At the r²SCAN ΔSCF level, a metal with a share of the trapped electrons at an O vacancy holding one H (charge -1; with two electrons trapped on metals) in amorphous In-Ga-Zn oxide (In:Ga:Zn = 1:2:1) (remark: not checked against measurements; a learned potential made the glass; some sites may ionize in a larger cell; most sites are probably less stable than at charge +1) shows a 1-standard-deviation spread of the Zn 2p XPS chemical shift over the 7 sites at which that atom is zinc of 0.21 eV.
At the r²SCAN ΔSCF level, the nearest metal to an H on metal at an O vacancy holding one H (charge -1; with two electrons trapped on metals) in low-density amorphous InGaZnO4 (5.24 g/cm³) (remark: not checked against measurements; a learned potential made the glass; some sites may ionize in a larger cell; most sites are probably less stable than at charge +1) shows a 1-standard-deviation spread of the Zn 2p XPS chemical shift over the 12 sites at which that atom is zinc of 0.34 eV.